{"compound": "V2Pd9Ni", "space_group": "P4/mmm, no. 123", "method": "PBEsol", "D(E) averaged from about 0.4 eV below to about 0.4 eV above E_F [states/eV per atom]": 1.238, "spin polarization near E_F [%]": 12.27, "highest spin moment of any atom [μB]": 0.201}
{"compound": "K2AlH5", "space_group": "P4/mmm, no. 123", "system": "point defect Cu(i)^×, 32 atoms per supercell", "method": "r2SCAN", "calculated largest energy gap near the Fermi level [eV]": 1.081, "calculated energy of the lowest unoccupied state relative to the highest occupied state [eV]": 0.154}
{"compound": "ordered Zn0.5Cd0.5SnSb2", "space_group": "I-4, no. 82", "method": "MACE-MPA-0 (machine-learned potential)", "arithmetic mean of the Voigt and Reuss shear moduli [GPa]": 12.95, "E_Hill [GPa]": 35.21, "frequency of the highest optical mode at Γ in the computed cell [cm⁻¹]": 171.8, "ΔH_mix relative to ZnSnSb2 (I-42d) and CdSnSb2 (I-42d) [meV atom⁻¹]": 4.404, "polycrystalline Poisson's ratio ν (Hill average)": 0.359, "isotropic aggregate V_P [km/s]": 3.274}
{"compound": "3R beta-CuCNS", "space_group": "R3m, no. 160", "system": "point defect Ga(C), 1 of 8 replaced", "method": "r2SCAN", "⟨d_NN⟩ at the dopant site [Å]": 1.767, "per-atom volume change ΔV/V_0 [%]": 3.279}
{"compound": "Hf2NiSi2", "space_group": "C2/m, no. 12", "system": "point defect H(i)^×, 30 atoms per supercell", "method": "EV93", "remark": "doubtful: the average over energy may be far from the value at the Fermi level itself, and can even change the other way", "D(E) averaged from about 0.4 eV below to about 0.4 eV above E_F [states/eV per atom]": 0.468}
{"compound": "Sr2AlO4", "space_group": "I4/mmm", "system": "(001) surface, 6.2 Å film", "method": "PBEsol", "surface formation energy [J/m²]": 0.63}
{"compound": "U2Ni12P7", "space_group": "P-6, no. 174", "method": "r2SCAN", "D(E) averaged from about 0.4 eV below to about 0.4 eV above E_F [states/eV per atom]": 0.757, "spin polarization near E_F [%]": 19.65, "highest spin moment of any atom [μB]": 2.025}
{"compound": "LaAlB2O6", "space_group": "R-3", "method": "DSH", "calculated largest energy gap near the Fermi level [eV]": 9.048, "calculated energy of the lowest unoccupied state relative to the highest occupied state [eV]": 9.048}
{"compound": "Fe2PVO7", "system": "slab cut parallel to the (010) plane, thickness ≈ 8 Å, indexed as {11-20} in the underlying hexagonal cell", "method": "PBEsol", "CBM depth below vacuum [eV]": 5.03}
{"compound": "SrCuTeO6", "space_group": "P312, no. 149", "method": "r2SCAN", "D(E) averaged from about 0.4 eV below to about 0.4 eV above E_F [states/eV per atom]": 0.286, "spin polarization near E_F [%]": 92.16, "highest spin moment of any atom [μB]": 0.543}
{"compound": "Zr4InN3", "space_group": "P63/mmc, no. 194", "system": "point defect Va(Zr)^× (3-fold site), 48-atom supercell, elemental reference states", "method": "BEEF-vdW", "remark": "doubtful: it includes the strain energy of another functional's geometry", "E_form [eV]": 2.92}
{"compound": "Rh2PtIn", "space_group": "I4/mmm, no. 139", "method": "r2SCAN", "cell parameter a [Å]": 4.031, "lattice constant c [Å]": 7.622, "ρ_calc [g cm⁻³]": 13.83, "nearest-neighbor distance averaged over all atoms [Å]": 2.774, "minimum interatomic distance [Å]": 2.774}
{"compound": "Mg2Sc3MnS8", "space_group": "R-3m, no. 166", "system": "point defect Na(Mg), 1 of 4 replaced", "method": "PET-OMat-S (machine-learned potential)", "substitution energy E_sub [eV]": 1.12}
{"compound": "FeCo3Si4", "space_group": "R3, no. 146", "method": "LDA", "D(E) averaged from about 0.4 eV below to about 0.4 eV above E_F [states/eV per atom]": 0.695, "highest spin moment of any atom [μB]": 0.010}
{"compound": "Mg3RuRh2Sn3", "space_group": "P-62m", "method": "PBEsol", "D(E) averaged from about 0.4 eV below to about 0.4 eV above E_F [states/eV per atom]": 0.482}
{"compound": "Y5Sc3Sb8", "space_group": "R-3m, no. 166", "system": "point defect Va(Sb)^× (next to 3 Sc and 3 Y), 32 atoms per supercell", "method": "r2SCAN", "average displacement of first-nearest-neighbor atoms away from the defect site [Å]": 0.056, "greatest distance moved by any host atom [Å]": 0.089}
{"compound": "Zr2GaN", "space_group": "R3m", "system": "(11-20) surface, 8.1 Å film", "method": "PBEsol", "D(E) averaged from about 0.2 eV below to about 0.2 eV above E_F [states/eV per atom]": 0.640}
{"compound": "Sr2HfPbO6", "space_group": "P21/c", "system": "N substituting for O (site 2 of 3), 1 in 24", "method": "DD-RSH-CAM", "calculated largest energy gap near the Fermi level [eV]": 3.743, "calculated energy of the lowest unoccupied state relative to the highest occupied state [eV]": 3.743, "total magnetic moment per cell [μB]": 1, "highest spin moment of any atom [μB]": 0.792}
{"compound": "TaW6Al", "space_group": "P4/mmm, no. 123", "system": "point defect Va(Ta)^×, 32-atom supercell, elemental reference states", "method": "PBEsol", "E_form [eV]": 4.02}
{"compound": "platinum disulphide", "space_group": "Pbca, no. 61", "system": "two-dimensional crystal, 2-layer-thick film", "method": "vdW-DF-cx", "CBM depth below vacuum [eV]": 4.00}
{"compound": "indium gallium zinc oxide", "space_group": "R3m, no. 160", "system": "(11-20) facet, 8.3-Å-thick slab", "method": "HSE06+D3(BJ)", "ionization potential (IP) [eV]": 7.13}
{"compound": "NiAg2Cu4", "space_group": "Cm, no. 8", "method": "MS-PBEl", "D(E) averaged from about 0.4 eV below to about 0.4 eV above E_F [states/eV per atom]": 0.458}
{"compound": "Ca2Pb3As3O12Br", "space_group": "P63/m", "method": "r2SCAN", "formation enthalpy [eV/atom]": -1.90}
{"compound": "VCrIrSi", "space_group": "F-43m", "system": "(110) surface, 4.1 Å film", "method": "v2-sregTM", "remark": "doubtful", "total magnetic moment per atom [μB per atom]": 0.43}